Calculated properties

Formula  Space group  Case  Method  Elastic strain energy per atom under a tensile strain of 1% [meV per atom]  Elastic strain energy per atom under a tensile strain of 2.5% [meV per atom]  Elastic strain energy per atom under a tensile strain of 5% [meV per atom]  Elastic strain energy per atom under a tensile strain of 7.5% [meV per atom]
Cu  Fm-3m  tensile axis ∥ [100], all other σ$_{ij}$ = 0  DFT (r2SCAN)  0.3  1.9  8.2  18.9